Within SevenNet-l3i5 (machine-learned potential), a neutral Ga vacancy (site 3 of 3) in RhCo4Ga5 (P4/mmm) (40-atom cell, from the pure elements) is found to have an energy of formation of 2.0 eV.
Within optB88-vdW, a (11-20)-oriented hexagonal IrBaO3 surface (P63mc, hexagonal) (d_slab = 11.4 Å) (remark: doubtful: it includes the strain energy of another functional's geometry) is found to have a surface energy γ of 1.0 J/m².
Within DFT-PBEsol, Fe2CoSn (F-43m) is found to have a DOS near E_F (about ±0.4 eV) of 0.736 states/eV per atom, a spin polarization around the Fermi energy of -23.24 % and a largest atomic spin magnetic moment of 2.727 μ_B.
a (010)-oriented orthorhombic Ni5Mn surface (Cmmm, orthorhombic) (d_slab = 15.7 Å) was studied in DFT (r2SCAN), where its DOS near E_F (about ±0.2 eV) equals 0.757 states/eV per atom, its spin polarization around the Fermi energy equals -65.43 % and its largest atomic spin magnetic moment equals 3.606 μ_B.
Within r2SCAN+D3(BJ), Y substituting for Ta (site 1 of 2) in hexagonal Ta4SrO11 (P6322, hexagonal) (substitution level 1/8) (remark: doubtful: it includes the strain energy of another functional's geometry) is found to have a substitutional energy of 4.2 eV.
A neutral Al vacancy (site 3 of 3) in MgLa3Al2 (P-3m1) (48-atom cell) was studied in DFT (r2SCAN), where its mean radial displacement of the defect's first coordination shell (positive outward) equals -0.001 Å and its maximum host-atom displacement equals 0.196 Å.
Within DFT-PBEsol, monoclinic Cu2Pd2Ag4Fe (Cm, monoclinic) is found to have a ρ_calc of 10.52 g cm⁻³, a mean NN distance of 2.614 Å, an a-axis length of 11.22 Å, a cell parameter along the b axis of 3.922 Å, a cell length c of 8.137 Å and an angle β between the conventional lattice vectors a and c of 133.2 deg.
hexagonal Li2Ba2SbBi (P-6m2, hexagonal) was studied in PET-OMat-S (machine-learned potential), where its average volume per atom equals 33 Å3/atom.
tetragonal Al6Y (P4/nbm, tetragonal) was studied in GAM, where its DOS near E_F (about ±0.4 eV) equals 0.328 states/eV per atom.
B substituting for Al (site 3 of 3) in monoclinic Al3Ga5N6P2 (Cm, monoclinic) (substitution level 1/6) was studied in DFT (r2SCAN), where its a-axis length equals 12.36 Å, its cell parameter along the b axis equals 3.291 Å, its cell length c equals 11.40 Å, its average bond length at the dopant site (3 nearest neighbors) equals 1.702 Å and its ΔV_atom/V_atom equals -2.756 %.
tetragonal Al2MgGeN4 (I-42m, tetragonal) was studied in PBEsol+D3(BJ) (remark: doubtful), where its hole effective mass m_h* harmonically averaged over directions equals 0.700 m_0.
a (010)-oriented orthorhombic HfGeO4 surface (Cmmm, orthorhombic) (d_slab = 6.6 Å) was studied in DFT (r2SCAN), where its ionisation energy equals 7.8 eV.
A (110) film of GaN (approximately 8 Å thick, with Al on the outermost Ga sites) was studied in PBEsol+SOC, where its DOS near E_F (about ±0.2 eV) equals 0.056 states/eV per atom.
orthorhombic Cu8PdNi3Si4 (Immm, orthorhombic) was studied in PET-OMat-S (machine-learned potential), where its bulk modulus B_0 equals 158 GPa.
Within BLYP, Zr substituting for Ti in monoclinic Nb2TiC2 (C2/c, monoclinic) (substitution level 1/6) is found to have a DOS near E_F (about ±0.4 eV) of 0.530 states/eV per atom.
Within hybrid DFT (HSE06), a (100)-oriented monoclinic Ti3Nb2C5 surface (C2/m, monoclinic) (d_slab = 17.8 Å) (remark: doubtful: it includes the strain energy of another functional's geometry) is found to have a surface energy γ of 4.0 J/m².